cubic Ag₃TaS₄ in P-43m was studied in DD-r2SCANH with spin-orbit coupling, where its computed Eg equals 3.46 eV.
CuNbTe2 in P21/m was studied in r2SCAN+rVV10, where its shear modulus μ equals 43 GPa and its Young's modulus of elasticity equals 109 GPa.
the monoclinic Cr₃Ir₇ (11-2) surface in C2/m was studied in r2SCAN meta-GGA, where its ΔE_H* (r2SCAN) equals -0.778 eV.
the orthorhombic Cu₅Ge₂ (041) surface in Cmcm was studied in r2SCAN meta-GGA, where its E_vac − EF equals 4.60 eV.
Within derived from HSE06, and from the study of self-trapping (r2SCAN, with the carrier's self-interaction removed), with any spin-orbit correction, orthorhombic Ba₂Ta₂O₇ in Cmcm is found to have a computed energy gap, corrected for any spin-orbit coupling, minus the depth of the self-trapped electron state below the CBM of 3.47 eV.
trigonal Ni₂V₄O₉ in P-3c1 was studied in HSE06 hybrid DFT, where its computed Eg equals 1.39 eV.
Sc2Ir3Si4 in Cmce was studied in DFT (PBEsol), where its net magnetization equals 0.00 μB/atom.
Within HSE06 hybrid DFT, cubic In₂Sn₂O₇ in Fd-3m is found to have a V/N of 12.1 Å3/atom.